Q: What does r²SCAN give for KLiH2S2 (P-4m2, #115) (at 8 GPa)?
A: The harmonic mean of the directional hole effective masses is 1.561 m0.

Task: estimate the PBEsol result for LiLaHfTiO6 (F-43m, #216) (at 2.5 GPa) (remark: doubtful).
Answer: harmonic mean of the directional hole effective masses 1.399 m0